## Sr-Ru-Ir-Ga compound SrRu2IrGa4 [#166], Ni substitutional on Ir, 1 out of 4
PET-OMat-S (machine-learned potential) results
substitution energy E_sub: 0.01 eV

## FeCuBr3I [#1], S substitutional on Br (site 2 of 3), 1 out of 12
MACE-MPA-0 (machine-learned potential) results
substitution energy E_sub: 1.10 eV

## chalcopyrite AlLiTe2, Co substitutional on Al, 1 out of 10
MACE-MPA-0 (machine-learned potential) results
substitution energy E_sub: 2.30 eV

## In3Ga2Al3As8 (indium gallium aluminum arsenide) [#16], Sn substitutional on In (site 2 of 3), 1 out of 6
r2SCAN+D3(BJ) results
substitution energy E_sub: 1.38 eV